CuAl$_2$PN$_4$ in I-42m / r2SCAN / volume: 10 Å³/atom
spinel cadmium chromite / r2SCAN+U / calculated band gap: 2.5 eV
ZrTiCr2Ge2 in Pmn21, (120) surface / r2SCAN / surface energy: 1.6 J/m2
MnIr$_2$B in R3m / r2SCAN, by a search for non-collinear orders / net moment with spins free to turn: 0.00 μB per formula unit
SrPd3Si5 in R3m / r2SCAN / density: 5.34 g/cm³ / cohesive energy: 4.63 eV/atom / states at Fermi level: 0.319 per eV per atom
La5Fe9O21 in P21 / a learned potential, on a structure that the potential relaxed and DFT didn't / volume by a learned potential, on a structure that it relaxed and DFT didn't: 14.89 Å³ per atom / formation energy by a learned potential, on a structure that it relaxed and DFT didn't: -2.412 eV per atom / energy above rivals by a learned potential, on a structure that it relaxed and DFT didn't: 142 meV per atom
Sc$_2$BC$_2$F in Pnma / HSE06 / calculated least direct gap: 1.19 eV
tetragonal OsVO4 in I41md, #109 / r2SCAN+U / bulk modulus: 234 GPa
defect pyrochlore RbFe$_2$F$_6$ / r2SCAN+U / formation energy: -2.7 eV/atom
As$_4$Te$_4$ICl$_3$ in R3m / HSE06 / calculated band gap: 1.6 eV
Sc4RuIrCuCd in P4/mmm / r2SCAN+rVV10 / density: 7.64 g/cm³ / cohesive energy: 5.15 eV/atom / states at Fermi level: 0.512 per eV per atom
MnGeO$_3$(TeO$_3$) in P3 / r2SCAN+U+rVV10 / density: 5.91 g/cm³ / energy above competing phases: 102 meV/atom